Relaxed structures from a DFT study of the reaction RuCl4* → RuCl3* + Cl* on Al-terminated RuAl(100) precovered with 16.7 H per nm²

They can include metastable forms and reference structures, such as a clean host or a free molecule. Learned potentials proposed many of the starting structures, and made any amorphous part.

A slab (Al48H18Ru36), relaxed in rev-vdW-DF2 with the first 48 atoms held:
102
Lattice="10.7907 0 0 -4.1503 9.9606 0 0 0 25" pbc="T T F"
Al 0 0 6
Al 4.15 0.83 6
Al 8.3 1.66 6
Al 1.66 2.49 6
Al 5.81 3.32 6
Al -0.83 4.15 6
Al 3.32 4.98 6
Al 7.471 5.81 6
Al 0.83 6.64 6
Al 4.98 7.471 6
Al -1.66 8.3 6
Al 2.49 9.131 6
Ru 2.075 0.415 7.496
Ru 6.225 1.245 7.496
Ru -0.415 2.075 7.496
Ru 3.735 2.905 7.496
Ru 7.886 3.735 7.496
Ru 1.245 4.565 7.496
Ru 5.395 5.395 7.496
Ru -1.245 6.225 7.496
Ru 2.905 7.056 7.496
Ru 7.055 7.886 7.496
Ru 0.415 8.716 7.496
Ru 4.565 9.546 7.496
Al 0 0 8.993
Al 4.15 0.83 8.993
Al 8.3 1.66 8.993
Al 1.66 2.49 8.993
Al 5.81 3.32 8.993
Al -0.83 4.15 8.993
Al 3.32 4.98 8.993
Al 7.471 5.81 8.993
Al 0.83 6.64 8.993
Al 4.98 7.471 8.993
Al -1.66 8.3 8.993
Al 2.49 9.131 8.993
Ru 2.075 0.415 10.489
Ru 6.225 1.245 10.489
Ru -0.415 2.075 10.489
Ru 3.735 2.905 10.489
Ru 7.886 3.735 10.489
Ru 1.245 4.565 10.489
Ru 5.395 5.395 10.489
Ru -1.245 6.225 10.489
Ru 2.905 7.056 10.489
Ru 7.055 7.886 10.489
Ru 0.415 8.716 10.489
Ru 4.565 9.546 10.489
Al 4.156 0.831 11.908
Al 8.295 1.663 11.913
Al 1.664 2.512 11.915
Al -1.655 8.28 11.917
Al 6.625 9.954 11.913
Al 5.819 3.334 11.966
Al -0.829 4.158 11.963
Al 3.321 4.999 11.98
Al 7.466 5.805 11.964
Al 0.837 6.634 11.973
Al 4.965 7.454 11.972
Al 2.497 9.12 11.962
Ru 2.075 0.416 13.468
Ru 6.206 1.24 13.51
Ru -0.427 2.089 13.525
Ru 3.758 2.929 13.515
Ru 7.887 3.755 13.534
Ru 1.24 4.569 13.545
Ru -1.243 6.213 13.536
Ru 7.038 7.857 13.509
Ru 0.44 8.703 13.521
Ru 4.563 9.536 13.546
Ru 5.398 5.394 13.555
Ru 2.902 7.063 13.562
Al 8.267 1.671 14.645
Al 4.108 0.823 14.674
Al 1.683 2.465 14.674
Al -1.665 8.321 14.66
Al -4.101 9.948 14.666
Al 5.817 3.335 14.962
Al -0.827 4.172 14.975
Al 3.32 4.995 14.968
Al 7.468 5.808 14.974
Al 0.832 6.632 14.974
Al 4.97 7.452 14.978
Al 2.496 9.124 14.974
H 6.164 1.236 15.189
H -0.502 2.052 15.217
H 3.767 2.93 15.196
H 7.9 3.734 15.212
H 1.252 4.548 15.22
H 5.399 5.393 15.226
H -1.252 6.245 15.21
H 2.894 7.06 15.231
H 7.034 7.851 15.189
H 0.443 8.708 15.202
H 4.615 9.595 15.233
H 5.842 3.208 16.556
H -0.815 4.054 16.57
H 3.287 4.907 16.562
H 7.52 5.868 16.568
H 0.758 6.685 16.567
H 5.03 7.545 16.57
H 2.468 9.252 16.568
